[r²SCAN ΔSCF] β-Ga₂O₃ in C2/m, (Li_Ga–Zr_Ga) defect complex, charge -1, on the Ga site with 6 O at 1.94 to 2.07 Å, atom: O with 1 Ga at 1.81 Å, 1 Zr at 1.94 Å and 1 Li at 2.14 Å, 1.9 Å from the defect (remark: such values missed their lab check): O 1s binding energy shift with respect to the corresponding site in the pristine bulk = -0.72 eV, O 1s core-level binding energy shift relative to the average over O sites in the perfect crystal = -0.94 eV, O 1s initial-state CLS vs. the equivalent site in defect-free bulk = -0.65 eV, ΔEB(O 1s) due to final-state effects (vs. the same site in the pristine host) = -0.07 eV
[PBEsol ΔSCF on HSE06 geometries] amorphous SiO₂ with an orthorhombic Hf₀.₅Zr₀.₅O₂(100) overlayer, O atom (bonded to 2 Si at 1.62 to 1.63 Å with an angle of 143°; 5.2 Å from the defect's centre; 4.5 Å into the amorphous SiO2 from the other interface) at an O vacancy (charge 0; 4.6 Å into the amorphous SiO2 from the interface) in a stack (remark: atoms' shifts narrowly missed their lab check; one small model of the interface; the alloy is an ordered stand-in; includes this model's interface dipole): O 1s binding-energy shift relative to the defect-free orthorhombic Hf₀.₅Zr₀.₅O₂ mean line = 1.68 eV, initial-state part of the O 1s shift relative to the mean line inside the orthorhombic Hf₀.₅Zr₀.₅O₂ without the defect = 0.08 eV, final-state relaxation contribution to the O 1s binding energy shift relative to the average for atoms inside pristine orthorhombic Hf₀.₅Zr₀.₅O₂ = 1.60 eV